First-principles data

HfPt8 (I4/mmm) by r2SCAN => magnetic moment per atom 0.00 μB/atom
Sr2FeWO6 (P21/c), (011) surface by r2SCAN => surface energy 1.04 J/m^2
tetragonal BaYZnFeO5 (P4mm, no. 99) by HSE06 => calculated band gap 2.28 eV
hexagonal Ga3Mo6N4 (P-6m2, no. 187) by r2SCAN => rigidity modulus 121 GPa, Young's modulus 313 GPa
tetragonal Ni2Pd4Pt3 (I4mm, no. 107) by r2SCAN => Young's modulus 216 GPa
hexagonal TiAl12 (P6_3/m, no. 176) by r2SCAN (remark: the magnetic order is undecided) => maximum local moment m_max 0.33 μ_B, μ0M 0.00 T, modulus of the electron spin polarization P(EF) 0.00 %, E(lowest non-FM order) − E(FM) -2 meV per magnetic atom
tetragonal Mn6In2C3 (P4_2/m, no. 84) by r2SCAN => E(lowest non-FM order) − E(FM) 34 meV per magnetic atom
trigonal K2NiC2 (P-3m1, no. 164) by r2SCAN+rVV10 => V/N 21.8 A^3/atom
orthorhombic ZnBeO2 (Pna2_1, no. 33) by G0W0@r2SCAN => onset energy of fast electron-initiated impact ionization (G0W0) 13.5 eV, G0W0 onset energy for rapid impact ionization by hot holes 17.9 eV, G_0W_0 lifetime τe at E − E_CBM = 15 eV 4.76 fs, calculated G₀W₀ bandgap Eg entering the impact ionisation rates 5.67 eV
rhombohedral LuZn8Co15S32 (R-3m, no. 166) by HSEsol => calculated band gap 1.50 eV
MgZr2Cu2 (P4/mbm) by r2SCAN => V/N 18.1 A^3/atom
tetragonal YBiO3 (P4/nmm, no. 129) by r2SCAN => rigidity modulus 35 GPa, Young's modulus 87 GPa
tetragonal Sc2IF5 (P4/mbm, no. 127) by r2SCAN => r2SCAN-calculated ε_inf 2.54
trigonal Co3Au6Ge5 (P-31m, no. 162) by r2SCAN => magnetic moment per atom 0.00 μB/atom
trigonal SnSbSe2S2 (P-3m1, no. 164) by r2SCAN+rVV10 => crystal density 5.02 g/cm³, ΔE vs. competing phases 52 meV/atom, atomization energy per atom 3.30 eV per atom, density of states at the Fermi energy 0.30 per eV per atom
monoclinic CaInP12ON21 (P2_1/m, no. 11) by DD-r2SCANH with spin-orbit coupling => calculated band gap 4.28 eV
RbAu(OH)4 (C2/m) by r2SCAN+rVV10 => magnetic moment per atom 0.00 μB/atom
trigonal InNbMoO7 (0001) surface (P-3, no. 147) by r2SCAN+rVV10 => VBM depth below vacuum (semi-local functional) 9.49 eV, semilocal electron affinity χ = E_vac − EC 7.13 eV
tetragonal LaRu2Si2 (001) surface (I4/mmm, no. 139) by r2SCAN => surface energy 1.36 J/m^2
monoclinic Ti5TaC6 (131) surface (C2/m, no. 12) by r2SCAN (remark: on (131), N next to Ti, H to C and Ti) => ΔE‡_diss from NH3(g) (r²SCAN) 0.34 eV, r2SCAN activation energy for dissociation of adsorbed NH3 1.25 eV, r²SCAN transition state energy for dissociative chemisorption of NH3 0.34 eV
tetragonal Nb6AlBi (P4/nmm, no. 129) by r2SCAN => V/N 19.5 A^3/atom
LaPt3Au2 (R3m), (10-11) surface by LDA => surface energy 1.63 J/m^2
monoclinic LiAgZn4Al2O8 (Pc, no. 7) by r2SCAN => calculated band gap 1.74 eV
tetragonal Ba2YO3F (P4/nmm, no. 129) by r2SCAN => rigidity modulus 37 GPa, Young's modulus 96 GPa
rhombohedral MgZr2TiC2N2 (R-3m, no. 166) by r2SCAN => magnetic moment per atom 0.00 μB/atom
orthorhombic Lu2Mg2Ga2HfGeO12 (Ibca, no. 73) by HSEsol => calculated smallest direct gap 5.23 eV, crystal density 7.18 g/cm³, ΔE vs. competing phases 80 meV/atom
tetragonal BiInO3 (I4/m, no. 87) by r2SCAN => magnetic moment per atom 0.00 μB/atom
tetragonal Ti2Ru4SnSi (113) surface (P4/mmm, no. 123) by r2SCAN => surface energy 2.52 J/m^2
D024 HfPd3 (P63/mmc), (0001) surface by r2SCAN => surface energy 1.79 J/m^2
rhombohedral CaGa2Sb2 (R-3m, no. 166) by r2SCAN => magnetic moment per atom 0.00 μB/atom
hexagonal TiS2 (P6_3/mmc, no. 194) by optB86b-vdW => magnetic moment per atom 0.00 μB/atom
triclinic Ca12Ga11Si12AsN36 (P1, no. 1) by r2SCAN => magnetic moment per atom 0.00 μB/atom